According to PET-MAD-S 1.6+D3(BJ) (machine-learned potential), tetragonal Cs1 F2 K1 (space group #123) has an E_mix (ref. CsF and KF, both Fm-3m) of 69.21 meV per atom.